Simulation summary

- α-cristobalite SiO2(101) with 4.9 single silanols per nm², band of the symmetric C-H stretch of CH3 bonded to O (3 modes per cell) at the reacting site before the step O-Hf(OMe)3* → O-HfH(OMe)2* + H2C=O (earlier: Hf(OMe)4 monomer binds at O-H and loses OMe as MeOH), 1.6 nm² cell: GGA-PBEsol (remark: such values missed their lab check in r2SCAN+rVV10) intensity-weighted ⟨ν̃_harm⟩ 2913 cm-1